Calculated properties

Calculations on Ru at the Rh(111)/TiN(111) coincidence interface with N-terminated TiN (site of lowest segregation energy, one solute atom per 1.00 nm², near-coincidence match of 16:13 surface cells, in-plane rotation 13.9°, misfit accommodated by straining TiN -0.4% and -0.4%) with r2SCAN (remark: an idealized interface, with no sites tried inside the TiN) yield a minimum Ru-Rh distance from the solute of 2.64 Å, a QTAIM charge of the Ru solute of 0.28 e and a volume of the Voronoi polyhedron around the Ru solute of 13.4 Å3.